Computed values

Formula  Space group  Case  Method  Result
Mg2PtZn3  R-3m  -  BLYP  ΔEf -0.50 eV/atom
KSrAs  F-43m  on the lattice of KSrP  r2SCAN meta-GGA  calculated minimum vertical band gap 1.759 eV